Calculated properties

Q: What does vdW-DF2 give for Co substituting for Sn in SnSb2Te4 (R-3m) (1 in 4) (remark: doubtful: the moment doesn't fit the electron count, so bands are partly filled on this k-mesh)?
A: The calculated maximum gap around the Fermi energy is 0.336 eV and the calculated electronic gap between occupied and empty levels is 0.000 eV.

Q: What does DD-RSH-CAM give for CaBiO3 (R3)?
A: The calculated maximum gap around the Fermi energy is 4.034 eV and the calculated electronic gap between occupied and empty levels is 4.034 eV.